Calculated properties

With r2SCAN meta-GGA, we obtain for FeNi₂MgN (space group P4/mmm, No. 123) a wavenumber of the lowest-lying optical phonon at the Brillouin zone centre (negative if imaginary) of 137.3 1/cm.

With HSE06 hybrid DFT, we obtain for La₄Ga₂SiGe₅ (space group C2, No. 5) an atomic volume of 23.3 Å³ per atom.

With OFR2, we obtain for NiGeN₂ (space group P6₃/mmc, No. 194) an atomic volume of 10.3 Å³ per atom.

Calculations on AsSb3Se4Te2 (space group Pm) with r²SCAN+D3(BJ) yield a mh* (harmonic average over directions) of 0.234 m₀.

With r2SCAN meta-GGA, we obtain for ZnSiN₂ (space group I-42d, No. 122) ((001)-plane biaxial strain: +1%) an a-axis length of 4.488 Å, a c lattice constant of 8.208 Å, a mass per unit volume of 4.880 g/cm^3, a nearest-neighbor distance averaged over all atoms of 1.825 Å, a minimum first-shell distance around N of 1.749 Å and a longest center-to-vertex distance in the N coordination polyhedron of 1.749 Å.

Calculations on CaBiF5 (space group C2/c) with DFT-LDA (remark: doubtful: it includes the strain energy of another functional's geometry) yield an E_f of -3.23 eV atom⁻¹.

With PET-OMat-S (machine-learned potential), we obtain for PbZnS₂ (space group R-3m, No. 166) a C44 of 22.51 GPa, a Hill-averaged Poisson ratio of 0.427, a longitudinal sound speed in the polycrystalline material of 3.411 km s⁻¹, a transverse wave speed cT in a polycrystalline solid of 1.218 km s⁻¹ and an elastic-constant Debye temperature TD of 148.3 K.

With HSE06 hybrid DFT, we obtain for CoGe₂ (space group Cmce, No. 64) ((001)-plane biaxial strain: +1.5%) a DOS within ~0.4 eV of EF of 0.271 states/eV per atom, an E_strain of 5.525 meV per atom and a mean in-plane normal stress in the tension-positive convention of 4.064 GPa.

With PET-MAD-S 1.6 (machine-learned potential), we obtain for Hf₂ZrVN₄ (space group Pmm2, No. 25) an atomic volume of 11.0 Å³ per atom.

Calculations on TlAsF₆ (space group R-3, No. 148) with r2SCAN meta-GGA (remark: doubtful: two programs disagree under PBEsol) yield a wavenumber of the lowest-lying optical phonon at the Brillouin zone centre (negative if imaginary) of 46.28 1/cm.

Calculations on Co₃Ag₃O₄ (space group R-3m, No. 166) with PBEsol+DMFT (remark: not the ground state) yield a largest screened d-shell local moment in the paramagnetic phase of 2.686 Bohr magnetons and a max. d-shell μ_inst of 2.751 Bohr magnetons.

Calculations on Zr₄PdPtSi₄ (space group C2/m, No. 12) with HSE06 hybrid DFT yield a DOS within ~0.4 eV of EF of 0.432 states/eV per atom and a mixing energy relative to Zr₂PtSi₂ and Zr₂PdSi₂ in the Immm structure of -1.636 meV per atom.